L12 GaFe3(221) surface by r²SCAN -> E_surf 2.21 J/m²